When the Rb2Co2NiS4 (110) surface (Fmmm, orthorhombic) (4.9 Å thick layer) is calculated with r2SCAN+rVV10, the electron affinity is 2.31 eV. We ran HSE12 on a sheet of ThOI2 (R3m, rhombohedral) (1 layer thick) and found that its electron affinity is 3.76 eV. We ran r2SCAN meta-GGA on the (311) surface of Li2O (Fm-3m) (18.0 Å film) and found that its electron affinity is 1.21 eV. When the ordered Hg0.75Zn0.25S (010) surface (Cm, monoclinic) (6.1 Å thick layer) is calculated with r2SCAN meta-GGA, the electron affinity is 4.44 eV. We ran MS0 on the MgHg2Zn2Te5 (11-20) surface (R3m, rhombohedral) (6.7 Å thick layer) and found that its electron affinity is 3.81 eV. When a (10-10) film of Li3LaAs2 (around 11 angstroms thick, outermost lithium swapped out for silver) is calculated with HSEsol, the electron affinity is 4.52 eV. When the (010) surface of SrCa2Te3 (Immm) (12.8 Å film) is calculated with r2SCAN+D3(BJ)-ATM, the electron affinity is 2.66 eV. When a sheet of ordered In0.5Ga0.5Se (Pmm2, orthorhombic) (1 layer thick) is calculated with vdW-DF2, the electron affinity is 5.28 eV.